compound; method; result
Sb₂S₃(100) [Pnma]/AlSb(110) [F4̄3m] heterojunction; r²SCAN+rVV10 with HSE06 band edges; "Ev(Sb₂S₃) - Ev(AlSb) -0.840 eV; Ec(Sb₂S₃) - Ec(AlSb) -0.609 eV"
MgGeN₂(010) [Pna2₁]/Cu₂ZnSnS₄(001) [I4̄] heterojunction, lattice match 3; r²SCAN+rVV10 with HSE06 band edges; "Ev(MgGeN₂) - Ev(Cu₂ZnSnS₄) -1.33 eV; Ec(MgGeN₂) - Ec(Cu₂ZnSnS₄) 1.51 eV"
LiH(100) [Fm3̄m]/SrTiO₃(100) [Pm3̄m] heterojunction; r²SCAN+rVV10 with HSE06 band edges; "Ev(LiH) - Ev(SrTiO₃) 1.82 eV; Ec(LiH) - Ec(SrTiO₃) 2.44 eV"
ZnGa₂S₄(100) [I4̄]/BiVO₄(010) [C2/c] heterojunction; r²SCAN+rVV10 with HSE06 band edges; "Ev(ZnGa₂S₄) - Ev(BiVO₄) 0.906 eV; Ec(ZnGa₂S₄) - Ec(BiVO₄) 1.34 eV"
CaCl₂(010) [Pnnm]/BaSnO₃(100) [Pm3̄m] heterojunction; r²SCAN+rVV10 with HSE06 band edges; "Ev(CaCl₂) - Ev(BaSnO₃) 0.171 eV; Ec(CaCl₂) - Ec(BaSnO₃) 4.63 eV"
Cu₂ZnSnS₄(100) [I4̄]/ZnS(100) [F4̄3m] heterojunction; r²SCAN+rVV10 with HSE06 band edges; "Ev(Cu₂ZnSnS₄) - Ev(ZnS) 0.946 eV; Ec(Cu₂ZnSnS₄) - Ec(ZnS) -1.13 eV"
AlAs(110) [F4̄3m]/CuGaSe₂(110) [I4̄2d] heterojunction; r²SCAN+rVV10 with HSE06 band edges; "Ev(AlAs) - Ev(CuGaSe₂) -0.118 eV; Ec(AlAs) - Ec(CuGaSe₂) 0.498 eV"
Li₃N(101̄0) [P6/mmm]/BaSnO₃(100) [Pm3̄m] heterojunction; r²SCAN+rVV10 with HSE06 band edges; "Ev(Li₃N) - Ev(BaSnO₃) 2.33 eV; Ec(Li₃N) - Ec(BaSnO₃) 1.75 eV"
CuAlO₂(011̄2) [R3̄m]/Ge(110) [Fd3̄m] heterojunction, lattice match 2; r²SCAN+rVV10 with HSE06 band edges; "Ev(CuAlO₂) - Ev(Ge) -1.58 eV; Ec(CuAlO₂) - Ec(Ge) 1.25 eV"
I4mm BaSrTi2O6(110) [perovskite (100)] on Pm-3m KZnF3(100); r²SCAN+rVV10 with HSE06 band edges; "Ev(BaSrTi₂O₆) - Ev(KZnF₃) 2.13 eV; Ec(BaSrTi₂O₆) - Ec(KZnF₃) -0.938 eV"
P3121 Te(10-10) on Pm-3m CsBr(110); r²SCAN+rVV10 with HSE06 band edges; "Ev(Te) - Ev(CsBr) 1.95 eV; Ec(Te) - Ec(CsBr) -3.20 eV"
I-42d CuBSe2(101) on Fm-3m CeO2(110); r²SCAN+rVV10 with HSE06 band edges; "Ev(CuBSe₂) - Ev(CeO₂) 2.14 eV; Ec(CuBSe₂) - Ec(CeO₂) 1.01 eV"